r²SCAN gives NiPt₂ (Cmcm) a ρλ product along the least favorable axis of 11.3 ×10⁻¹⁶ Ω m² and a current spin polarization of -1 %.